DFT results

With r2SCAN, we obtain for tetragonal Ta4VMo (P4/mmm, tetragonal) a DOS at EF with SOC of 1.02 per eV per atom. With r2SCAN, we obtain for hexagonal Y4SnC2Bi (P-6m2, hexagonal) a DOS at EF with SOC of 0.39 per eV per atom. With r2SCAN+rVV10, we obtain for ZrBi2 (Pnnm) a DOS at EF with SOC of 0.25 per eV per atom. With r2SCAN, we obtain for monoclinic Zr2Ti4C3Sb3 (C2/c, monoclinic) a DOS at EF with SOC of 0.58 per eV per atom. Calculations on WMnRhIr (Pmmm) with r2SCAN yield a DOS at EF with SOC of 0.83 per eV per atom and a cohesive energy per atom with spin-orbit coupling (SOC) of 5.84 eV per atom. With r2SCAN+rVV10, we obtain for rhombohedral Tl3Ce3GeSe8 (R-3m, rhombohedral) a DOS at EF with SOC of 0.94 per eV per atom. Calculations on orthorhombic CaPt2In5 (Immm, orthorhombic) with r2SCAN yield a DOS at EF with SOC of 0.29 per eV per atom. With r2SCAN+rVV10, we obtain for rhombohedral RbPaS2 (R-3m, rhombohedral) a DOS at EF with SOC of 0.70 per eV per atom. Calculations on rhombohedral Sr2Pd15Bi2 (R-3m, rhombohedral) with r2SCAN yield a DOS at EF with SOC of 0.96 per eV per atom. Calculations on tetragonal Ta2MnB2 (P4/mbm, tetragonal) with r2SCAN yield a DOS at EF with SOC of 0.41 per eV per atom and a cohesive energy per atom with spin-orbit coupling (SOC) of 6.83 eV per atom. Calculations on tetragonal SrLa2Sb2 (P4/mbm, tetragonal) with r2SCAN+rVV10 yield a DOS at EF with SOC of 0.31 per eV per atom. Calculations on cubic Ta3Rh (Pm-3n, cubic) with r2SCAN yield a DOS at EF with SOC of 0.38 per eV per atom and a cohesive energy per atom with spin-orbit coupling (SOC) of 7.31 eV per atom. With r2SCAN, we obtain for orthorhombic Y2PdAu8 (Immm, orthorhombic) a DOS at EF with SOC of 0.39 per eV per atom. Calculations on cubic ScPdPtCu (F-43m, cubic) with r2SCAN yield a DOS at EF with SOC of 0.46 per eV per atom. With r2SCAN, we obtain for orthorhombic Mg6Ir5Cu (Cmmm, orthorhombic) a DOS at EF with SOC of 0.55 per eV per atom and a cohesive energy per atom with spin-orbit coupling (SOC) of 4.11 eV per atom. With r2SCAN, we obtain for orthorhombic Ta2Ru5Ge (Pbam, orthorhombic) a DOS at EF with SOC of 0.54 per eV per atom. With r2SCAN, we obtain for tetragonal Ca2Rh5Ga2Sb (P4/mbm, tetragonal) a DOS at EF with SOC of 0.38 per eV per atom. Calculations on orthorhombic Y2Au3Ge (Pmm2, orthorhombic) with r2SCAN yield a DOS at EF with SOC of 0.39 per eV per atom. With r2SCAN, we obtain for triclinic VNi4Pt4 (P1, triclinic) a DOS at EF with SOC of 0.99 per eV per atom and a cohesive energy per atom with spin-orbit coupling (SOC) of 5.06 eV per atom. Calculations on tetragonal LaNiZnSn2 (P4/nmm, tetragonal) with r2SCAN yield a DOS at EF with SOC of 0.37 per eV per atom. With r2SCAN, we obtain for cubic Ta6NiRh (Pm-3, cubic) a DOS at EF with SOC of 0.60 per eV per atom and a cohesive energy per atom with spin-orbit coupling (SOC) of 7.08 eV per atom. With r2SCAN, we obtain for hexagonal Mg2PtGe (P6_3/mmc, hexagonal) a DOS at EF with SOC of 0.18 per eV per atom. Calculations on orthorhombic NbVW6 (Cmmm, orthorhombic) with r2SCAN yield a DOS at EF with SOC of 0.36 per eV per atom and a cohesive energy per atom with spin-orbit coupling (SOC) of 7.12 eV per atom. With r2SCAN, we obtain for hexagonal W4Fe3 (P6/mmm, hexagonal) a DOS at EF with SOC of 0.65 per eV per atom and a cohesive energy per atom with spin-orbit coupling (SOC) of 6.15 eV per atom.